DFT results

Calculations on monoclinic FeTa$_{2}$Te$_{6}$ (C2/m) with r2SCAN+rVV10 yield a cell volume per atom of 26.6 Å3/atom.

With r2SCAN meta-GGA, we obtain for triclinic Al$_{3}$O$_{4}$ (P1) a ρ$_{calc}$ of 3.63 g/cm³, a formation energy with respect to competing phases of 70 meV per atom, an E$_{coh}$ per atom of 6.24 eV atom⁻¹ and a total density of states (TDOS) at E$_{F}$ of 0.04 per eV per atom.

With r2SCAN meta-GGA, we obtain for orthorhombic Mo$_{2}$Pt$_{3}$ (Immm) a net spin moment of 0.00 Bohr magnetons per atom.

Calculations on triclinic CdAuS$_{2}$ (P-1) with HSE06 hybrid DFT yield a computed bandgap of 1.10 eV.

With r2SCAN meta-GGA, we obtain for monoclinic Na$_{4}$Ga$_{2}$S$_{5}$(10-2) surface (P2$_{1}$/c) a surface energy of 0.26 J m-2.

With r2SCAN+rVV10, we obtain for monoclinic AuAl$_{2}$TiS$_{5}$ (Pm) a ρ$_{calc}$ of 4.41 g/cm³, a formation energy with respect to competing phases of 44 meV per atom, an E$_{coh}$ per atom of 4.67 eV atom⁻¹ and a total density of states (TDOS) at E$_{F}$ of 0.13 per eV per atom.

With r2SCAN+rVV10, we obtain for rhombohedral Cu$_{2}$MnHfS$_{4}$ (R-3m) a ρ$_{calc}$ of 5.69 g/cm³, a formation energy with respect to competing phases of 122 meV per atom, an E$_{coh}$ per atom of 4.76 eV atom⁻¹ and a total density of states (TDOS) at E$_{F}$ of 0.26 per eV per atom.

With r2SCAN+rVV10, we obtain for rhombohedral Ta$_{2}$O$_{3}$ (R-3) a cell volume per atom of 13.5 Å3/atom.

With GGA-PBEsol, we obtain for trigonal Co$_{3}$Ni$_{3}$C (P-3m1) a ρ$_{calc}$ of 8.76 g/cm³, a formation energy with respect to competing phases of 100 meV per atom and a total density of states (TDOS) at E$_{F}$ of 0.87 per eV per atom.

With r2SCAN meta-GGA, we obtain for hexagonal SrAg$_{5}$Bi$_{3}$ (P6mm) a net spin moment of 0.00 Bohr magnetons per atom.

Calculations on Ge2NbO6 (P21/c) with r2SCAN meta-GGA yield a computed bandgap of 0.92 eV.

Calculations on Ti$_{2}$SiC MAX phase with r2SCAN meta-GGA yield a cell volume per atom of 12.9 Å3/atom.

With r2SCAN+rVV10, we obtain for monoclinic Cr$_{2}$IrSe$_{5}$ (C2/m) a ρ$_{calc}$ of 7.27 g/cm³, an E$_{coh}$ per atom of 4.16 eV atom⁻¹ and a total density of states (TDOS) at E$_{F}$ of 0.231 per eV per atom.

Calculations on triclinic FeO(OH)·H$_{2}$O (P1) with r2SCAN+U+rVV10 yield a highest magnetic moment on any atom of 3.82 Bohr magnetons, a saturation magnetic polarisation J$_{s}$ of 0.00 T and a FM stabilisation energy against the most favourable competing order of -179 meV per magnetic atom.

Calculations on monoclinic CuGa(CO$_{3}$)$_{2}$ (C2) with r2SCAN+U+rVV10 yield a computed bandgap of 2.14 eV.

Calculations on hexagonal Zr$_{4}$TaNbN$_{6}$ (P-62m) with r2SCAN meta-GGA yield a G-modulus of 119 GPa and an elastic modulus (E) of 306 GPa.